Computed values

At the r²SCAN level, D019 MoRh3 (P63/mmc) shows a density of states within about 0.2 eV of the Fermi level of 0.789 states/eV per atom. At the GGA-PBEsol level, RuIr (#187) shows a bulk modulus of 372 GPa. At the GGA-PBEsol level, rock-salt TiC (biaxially strained by +0.8% in the (110) plane) shows a density of states within about 0.2 eV of the Fermi level of 0.151 states/eV per atom, a mean Fermi velocity of 5.545 10⁵ m/s, a Drude plasma energy (mean over directions) of 3.567 eV, a resistivity times mean free path, ρλ (mean over directions) of 23.94 10⁻¹⁶ Ω m², an energy relative to the unstrained cell of 2.194 meV/atom and a mean in-plane stress, positive in tension of 4.409 GPa. According to r²SCAN, A15 Mo3Al has an energy of formation of -0.3 eV per atom.